Q: What does r2SCAN give for GeIn₂Se (space group I-42d, No. 122)?
A: The bulk elastic modulus is 48 GPa.

Q: What does r2SCAN+U give for Mn₃O₁₄P₄ (space group P2₁/c, No. 14)?
A: The site magnetic moment (max.) is 4.12 μ_B, the spontaneous magnetization is 0.59 T and the energy of the lowest non-ferromagnetic order relative to the ferromagnetic state is 2 meV per magnetic atom.